DFT results

- (11-20) Ca9In3O2 surface (space group P-3m1): r²SCAN vacuum work function 2.5 eV
- (10-11) Pb4Bi3 surface (space group P63/m): r2SCAN+rVV10 vacuum work function 3.9 eV
- (100) Sr4Ga10Ge13 surface (space group I-43m): r²SCAN vacuum work function 3.6 eV
- (0001) Li3BO surface (space group P-3m1): r²SCAN vacuum work function 2.4 eV
- (10-1) Hf6CN5 surface (space group C2/m): r²SCAN vacuum work function 2.2 eV
- Os4GeSi3 (space group P4/mmm), (001) surface: PBEsol vacuum work function 4.5 eV
- (100) YIrO5 surface (space group C2/c): r²SCAN vacuum work function 6.2 eV
- (113) TiNbRu2 surface (space group P4/mmm): PBEsol vacuum work function 3.8 eV
- SrPtAl4Si2 (space group P4/mmm), (102) surface: r²SCAN vacuum work function 4.0 eV
- (100) Ag2AuGe5P6 surface (space group I-42m): r2SCAN+rVV10 vacuum work function 4.9 eV
- RuOs2B6 (space group Pmmn), (130) surface: r²SCAN vacuum work function 5.5 eV
- TbScSe2 (space group C2/m), (11-2) surface: r²SCAN vacuum work function 2.5 eV
- (112) Mo3Si4 surface (space group I4/mmm): r²SCAN vacuum work function 4.2 eV
- Ru2AlSi (space group Fm-3m), (110) surface: r²SCAN vacuum work function 4.8 eV
- (10-13) InSnBi surface (space group P63/mmc): r2SCAN+rVV10 vacuum work function 4.1 eV
- (10-17) AlHf6N4 surface (space group P63/mmc): r²SCAN vacuum work function 3.9 eV
- (331) NbTc2Ge surface (space group Fm-3m): r²SCAN vacuum work function 4.5 eV
- (130) V4CrC4 surface (space group I4/m): r²SCAN vacuum work function 4.2 eV
- MnFe6Co2 (space group C2/m), (421) surface: r²SCAN vacuum work function 3.8 eV
- L12 TiAl3 (space group Pm-3m), (221) surface: PBEsol vacuum work function 4.3 eV
- (10-10) HfNb3C4 surface (space group P-3m1): PBEsol vacuum work function 3.5 eV
- (01-15) Sb3Te2 surface (space group R-3m): r2SCAN+rVV10 vacuum work function 4.6 eV
- (100) Mo3C2 surface (space group Pnnm): r²SCAN vacuum work function 4.0 eV
- LaRuB4 (space group Pbam), (110) surface: r²SCAN vacuum work function 2.7 eV